DFT (PBEsol) gives AlN (wurtzite), In content 33.3% of cation sites ((0001) film at +3% biaxial strain, one quasi-random Al32In16N48 cell) (remark: the same calculation in r2SCAN+rVV10 missed its lab check) an electromechanical coupling kt² of 11.7 %.
DFT (PBEsol) predicts that wurtzite Al0.75Sc0.25N with O on 6.25% of the anion sites and compensating vacancies on 2.08% of the cation sites ((0001) film at 0% biaxial strain, one quasi-random Al35Sc12N45O3 cell) (remark: the same calculation in r2SCAN+rVV10 missed its lab check) has an electromechanical coupling kt² of 15.7 %.
DFT (r2SCAN) predicts that Li/Ta co-substituted wurtzite GaN with cation-site fractions of 8.33% Li and 8.33% Ta (stress-free, one quasi-random Ga40Li4Ta4N48 cell) (remark: not checked against measurements) has an electromechanical coupling kt² of 1.5 %.
DFT (LDA) predicts that In/La co-substituted wurtzite AlN with cation-site fractions of 12.5% In and 12.5% La (stress-free, one quasi-random Al36In6La6N48 cell) (remark: the same calculation in r2SCAN+rVV10 missed its lab check) has an electromechanical coupling kt² of 7.5 %.
DFT (PBEsol) predicts that Mg/Ta co-substituted wurtzite AlN with cation-site fractions of 25% Mg and 12.5% Ta ((0001) film at 0% biaxial strain, one quasi-random Al30Mg12Ta6N48 cell) (remark: the same calculation in r2SCAN+rVV10 missed its lab check) has an electromechanical coupling kt² of 17.1 %.
DFT (LDA) gives GaN (wurtzite), Sc content 33.3% of cation sites (stress-free, one quasi-random Ga32Sc16N48 cell) (remark: not checked against measurements) an electromechanical coupling kt² of 10.7 %.
DFT (PBEsol) gives AlN (wurtzite), Sc content 20.8% of cation sites (stress-free, one quasi-random Al38Sc10N48 cell) (remark: the same calculation in r2SCAN+rVV10 missed its lab check) an electromechanical coupling kt² of 14.9 %.
DFT (LDA) gives Al$_{0.83}$Sc$_{0.17}$N (wurtzite), Lu content 2.08% of cation sites (stress-free, one quasi-random Al39Sc8LuN48 cell) (remark: the same calculation in r2SCAN+rVV10 missed its lab check) an electromechanical coupling kt² of 14.6 %.
DFT (LDA) predicts that wurtzite AlN with Mg on 18.8% of the cation sites and compensating vacancies on 6.25% of the N sites (stress-free, one quasi-random Al39Mg9N45 cell) (remark: the same calculation in r2SCAN+rVV10 missed its lab check) has an electromechanical coupling kt² of 16.1 %.
r²SCAN+rVV10 gives wurtzite-type Al$_{0.75}$Sc$_{0.25}$N doped with calcium on 2.08% of the cation sites and oxygen on 2.08% of the anion sites (stress-free, one quasi-random Al35Sc12CaN47O cell) (remark: this method missed its lab check) an electromechanical coupling kt² of 16.8 %.
DFT (PBEsol) gives oxygen-doped wurtzite AlN (6.25% of the anion sites) with 2.08% compensating cation vacancies (stress-free, Al47N45O3 cell) (remark: the same calculation in r2SCAN+rVV10 missed its lab check) an electromechanical coupling kt² of 7.6 %.
r²SCAN+rVV10 predicts that AlN (wurtzite), Sc content 16.7% of cation sites ((0001) film at +3% biaxial strain, one quasi-random Al40Sc8N48 cell) (remark: this method missed its lab check) has an electromechanical coupling kt² of 26.6 %.